Simulation summary

Within r2SCAN meta-GGA, Y2Zn2TaN5 (space group Cm) is found to have a volume per atom of 13.1 Å3/atom.